DFT results

Compound & Space group & System & Theory & Remark & Result \\
\hline
ordered Hg$_{0.25}$Cd$_{0.75}$Cl$_{2}$ & R$\bar{3}$m & Li on the Hg site & r2SCAN+rVV10 with HSE06 band edges & further charges may be stable & emission width at 300 K (electron capture at charge 0) 0.69 eV \\
wolframite-type magnesium molybdate & - & Li on the Mg site, Δμ at the growth limit of lowest defect ΔH$_{f}$ & r2SCAN with HSE06 band edges & - & formation energy with Fermi level at valence band top (charge +1) 1.54 eV; formation energy with Fermi level at valence band top (charge 0) 1.95 eV; formation energy with Fermi level at valence band top (charge -1) 2.91 eV \\